| Crystal | Space group | Theory | √⟨v_F²⟩ [10⁵ m/s] | Unscreened plasma frequency along a [eV] | ω_p,b [eV] | Intraband plasma frequency for c-axis polarisation [eV] |
|---|---|---|---|---|---|---|
| MgCu3H | Pm-3m | DFT-r2SCAN | 10.82 | 7.88 | 7.88 | 7.88 |